Computed values

Formula; Case; Functional; Remark; Result
amorphous SiO2 film surface with an areal OH density of 4.1/nm²; "reaction [C4H10O2Si]H* + MoCl5 → [C4H10O2Si]MoCl4* + HCl at a full inhibitor layer of butyltrihydroxysilane (bound by Si(nBu)(OH)3 + H* → SiC4H11O2* + H2O; 2.8 per nm²), 1.45 nm² slab cell, gas phase at 10 Pa"; transition-state theory on HSE06-D3(BJ)//r2SCAN+rVV10; "not checked against measurements; an unconfirmed saddle; one patch of a glass that a learned potential made; the separated products may be too high; the slab has a lower form; with estimated vibrations"; "log10 of net reaction events per site per second at 250 °C, disregarding competing reactions 0.5; log10 of net reaction events per site per second at 400 °C, disregarding competing reactions 0.3; log10 of net reaction events per site per second at 550 °C, disregarding competing reactions 0.2"
bare Ru(0001); "reaction Ti(NMe2)4 → Ti(NMe2)3* + NMe2* (Ti(NMe2)4 = tetrakis(dimethylamido)titanium) at a full inhibitor layer of acetylacetone (enol) (bound by Hacac → C5H7O2* + ½ H2; 2.5 per nm²), 1.57 nm² cell, gas at 10 Pa"; transition-state theory on optB88-vdW//r2SCAN+rVV10; "not checked against measurements; from a constrained structure, not a true saddle; the inhibitors move aside, over an unknown barrier; the product can fall back, so it assumes a further step that takes 1 s; with estimated vibrations"; "log10 of net reaction events per site per second at 150 °C, disregarding competing reactions -22.8; log10 of net reaction events per site per second at 250 °C, disregarding competing reactions -22.3; log10 of net reaction events per site per second at 350 °C, disregarding competing reactions -22.0"
amorphous Si3N4 with 4.3 NH2 and 4.3 NH per nm²; "reaction N-H* + Ru(C6H6)(chd) → N-Ru(C6H6)(chd·H)* (Ru(C6H6)(chd) = (benzene)(1,3-cyclohexadiene)ruthenium) at a full inhibitor layer of acetic acid (bound by AcOH + NH2* → C2H3O2* + NH3; 4.3 per nm²), 1.16 nm² cell, gas at 10 Pa"; transition-state theory on rev-vdW-DF2//r2SCAN+rVV10; "not checked against measurements; a spectator ligand has slipped on or left its metal; its edge-sharing tetrahedra may be unusually reactive; one patch of a glass that a learned potential made; the product can fall back, so it assumes a further step that takes 1 s; the slab has a lower form; with estimated vibrations"; "log10 of net reaction events per site per second at 150 °C, disregarding competing reactions -29.2; log10 of net reaction events per site per second at 250 °C, disregarding competing reactions -26.6; log10 of net reaction events per site per second at 350 °C, disregarding competing reactions -24.8"
bare W(110) slab; "reaction Ta(NtBu)(NMe2)3 → Ta(NtBu)(NMe2)2* + NMe2* (Ta(NtBu)(NMe2)3 = (tert-butylimido)tris(dimethylamido)tantalum) at a full inhibitor layer of (dimethylamino)trimethylsilane (bound by SiMe3(NMe2) → SiC5H14N* + ½ H2; 2.0 per nm²), less one molecule per cell,, 1.48 nm² slab cell, gas phase at 10 Pa"; transition-state theory on r2SCAN+rVV10; "not checked against measurements; the product can fall back, so it assumes a further step that takes 1 s; with estimated vibrations"; "log10 of net reaction events per site per second at 150 °C, disregarding competing reactions 0.3; log10 of net reaction events per site per second at 250 °C, disregarding competing reactions 0.4; log10 of net reaction events per site per second at 350 °C, disregarding competing reactions -0.8"
amorphous Al2O3 film surface with an areal OH density of 7.2/nm²; "reaction O-[C3H7Cl2Si]* + MoCl5 → O-MoCl4* + [C3H7Cl2Si]Cl at a full inhibitor layer of trichloro(propyl)silane (bound by Si(nPr)Cl3 + H* → SiC3H7Cl2* + HCl; 2.7 per nm²), less one molecule per cell,, 1.11 nm² slab cell, gas phase at 10 Pa"; transition-state theory on HSE06-D3(BJ)//r2SCAN+rVV10; "not checked against measurements; an unconfirmed saddle; one patch of a glass that a learned potential made; the slab has a lower form; with estimated vibrations"; "log10 of net reaction events per site per second at 250 °C, disregarding competing reactions -3.6; log10 of net reaction events per site per second at 400 °C, disregarding competing reactions -2.6; log10 of net reaction events per site per second at 550 °C, disregarding competing reactions -2.3"